r2SCAN gives Pt6Ti2Si7Ge [No. 1] (small pair separation) a minimum Ge–Ge separation of 2.837 Å.

PBEsol gives Al5GeH18 [No. 5] (pair in the far arrangement) a minimum Ge–Ge separation of 5.323 Å.